At the PBEsol level, Ga_{Cu} in 3R-copper aluminum dioxide (on 1 of 7 sublattice sites) shows a substitutional energy of 0.20 eV.
At the HSE06 level, K_{Sc} (site 1 of 2) in Y3ScO6 (R-3, No. 148) (on 1 of 4 sublattice sites) (remark: doubtful: it includes the strain energy of another functional's geometry) shows a substitutional energy of 12.91 eV.
At the PET-OMat-S (machine-learned potential) level, S substituting for N (site 1 of 2) in IrN2 (P21/c) (1 in 32) shows a substitutional energy of 0.50 eV.
According to optB88-vdW, W_{Si} in beta-YPS (C2/m, No. 12) (on 1 of 6 sublattice sites) (remark: doubtful: it includes the strain energy of another functional's geometry) has a substitutional energy of 5.32 eV.
At the r2SCAN+rVV10 level, Au_{Ni} (site 4 of 4) in RhCoNi4Al6 (Pmm2, No. 25) (on 1 of 8 sublattice sites) (remark: doubtful: it includes the strain energy of another functional's geometry) shows a substitutional energy of 1.14 eV.
At the r2SCAN level, Hg substituting for Ga in Sr5Au2Ga (Fmmm) (1 in 4) shows a substitutional energy of -0.37 eV.
According to PET-OMat-S (machine-learned potential), Lu substituting for Eu in EuAu5 (P6/mmm) (1 in 6) has a substitutional energy of 0.60 eV.
According to HSE06+D3(BJ), Zr substituting for Bi (site 1 of 2) in Bi2InSb3Te9 (P3m1) (1 in 6) (remark: doubtful: it includes the strain energy of another functional's geometry) has a substitutional energy of -1.50 eV.
At the LDA level, Na_{K} in K2Te3 (dipotassium tritelluride) (Pnma, No. 62) (on 1 of 24 sublattice sites) (remark: doubtful: it includes the strain energy of another functional's geometry) shows a substitutional energy of 0.51 eV.
According to SevenNet-l3i5 (machine-learned potential), Nb_{V} (site 3 of 3) in V5S8 (pentavanadium octasulfide) (C2/m, No. 12) (on 1 of 10 sublattice sites) has a substitutional energy of -0.29 eV.
According to PET-OMat-S (machine-learned potential), Se_{P} in Ba2P (Cmce, No. 64) (on 1 of 8 sublattice sites) has a substitutional energy of -1.35 eV.
At the HSE06 level, Te substituting for Sb (site 5 of 5) in In7P2Sb5 (P1) (1 in 10) (remark: doubtful: it includes the strain energy of another functional's geometry) shows a substitutional energy of 0.20 eV.